First-principles data

Crystal & Space group & System & Functional & Result & experiment \\
\hline
CsNaS2 & Imm2 & - & HSEsol & computed smallest direct gap 2.684 eV & - \\
Zn5S3SeTe & R3m & - & HSE & computed smallest direct gap 1.182 eV; hole mass (harmonic mean over directions) 0.321 m_e & - \\
4H-tin disulfide & - & - & evGW0@r2SCAN & computed smallest direct gap 2.901 eV & SnS2 (CdI2 type (C6), P-3m1): smallest direct gap = 2.88 eV (direct transition, optical absorption) \\
InAl$_{2}$GaAs$_{2}$Sb$_{2}$ & Pm & -1.5% isotropic strain within the (010) plane & HISS+SOC & computed smallest direct gap 0.869 eV; energy relative to the unstrained cell 5.288 meV/atom; mean in-plane stress, positive in tension -2.119 GPa & - \\
CaC2-II & C2/c & - & DFT-LDA & computed smallest direct gap 2.326 eV & - \\
Ag6TeO6 & R-3 & - & r²SCAN & computed smallest direct gap 0.975 eV & - \\
Al$_{3}$AsSb$_{2}$ & I$\bar{4}$m2 & +1.5% axial strain in the [001] direction & r²SCAN & computed smallest direct gap 1.282 eV & - \\
germanium carbide & R$\bar{3}$m & +3% (10$\bar{1}$0) biaxial strain, out-of-plane dimension fixed & HSE & computed smallest direct gap 2.365 eV & - \\